{"formula": "NH₂/NH-terminated β-Si₃N₄(0001) with 6.0 NH₂ nm⁻² and 6.0 NH nm⁻²", "case": "surface N atom (bonded to 2 Si, and to Hf of the adsorbate; 1.4 Å below the adsorbate-free surface's top heavy atom) beside the adsorbed product of the step N-HfCl3* + N2H4 → N-HfCl2(NHNH2)* + HCl (earlier: HfCl4 binds at N-H and loses Cl as HCl), at a coverage of 0.67/nm²", "xc": "r2SCAN ΔSCF on r2SCAN+rVV10 geometries", "remark": "its lab check passed, but had no case like this; the product may have lower forms", "core-level N 1s binding energy (from the vacuum level of the adsorbate-free surface, calibrated to one measured line) [eV]": 399.79, "core-level N 1s binding-energy shift (relative to the substrate's own line) [eV]": -0.63, "initial-state part of the N 1s shift (relative to the substrate's own line) [eV]": -0.47, "final-state (screening) part of the N 1s shift (relative to the substrate's own line) [eV]": -0.16}
{"formula": "dehydrated amorphous SiO₂ surface exposing strained silicon atoms and bearing 1.4 free OH groups per square nanometer", "case": "N atom (bonded to 3 C, and to Si of the surface) of intact adsorbed NMe3, at a coverage of 0.69/nm²", "xc": "PBEsol ΔSCF on r2SCAN+rVV10 geometries", "remark": "its lab check passed, but had no case like this; one small patch, and a learned potential made the glass; the surface is metastable, as it has a lower form", "core-level N 1s binding energy (from the vacuum level of the adsorbate-free surface, calibrated to one measured line) [eV]": 407.42}